{"formula": "hexagonal BN(0001)/GaSb(110) stack", "xc": "r2SCAN+rVV10", "work of separation per unit area [J m⁻²]": 0.23, "shortest film–substrate distance [Å]": 3.55, "interface dipole potential [eV]": -0.21}
{"formula": "IrO2(100)/Si2N2O(010) stack", "xc": "r2SCAN+rVV10", "remark": "this method failed a lab check: work of separation", "work of separation per unit area [J m⁻²]": 2.43}
{"formula": "TiSe(10-10)/CaTiSiO5(100) stack", "xc": "r2SCAN+rVV10", "remark": "this method failed a lab check: work of separation", "work of separation per unit area [J m⁻²]": 0.65}
{"formula": "cubic BN(110)/Ga2Se3(010) stack", "xc": "r2SCAN+rVV10", "work of separation per unit area [J m⁻²]": 0.24, "shortest film–substrate distance [Å]": 3.05, "interface dipole potential [eV]": -0.08}